Simulation summary

antiperovskite Y$_{3}$InC, neutral carbon vacancy, under carbon-rich conditions by r2SCAN => formation energy E$_{f}$ 1.65 eV
BaZn in R$\bar{3}$m by r²SCAN+rVV10 => atomic volume 38.9 Å³/atom
Ho$_{2}$Cu(SO$_{4}$)$_{2}$(TeO$_{3}$)$_{2}$(001) surface in P$\bar{1}$, top layer Ho, then O, from the bulk band edges by r2SCAN (remark: 4f levels left out) => E$_{vac}$ − E$_{CBM}$ 5.02 eV
Sr$_{2}$Bi$_{2}$O$_{2}$S$_{3}$ in C2/m, lead dopant on a bismuth site by HSE06 (remark: further charges may be stable) => ε(+1/−1) − E$_{v}$ 0.09 eV, E$_{c}$ − ε(+1/−1) 1.99 eV